First-principles data

NaSb (001) surface [#14], 16.7 Å film by DFT (PBE) → conduction band minimum below the vacuum level 2.78 eV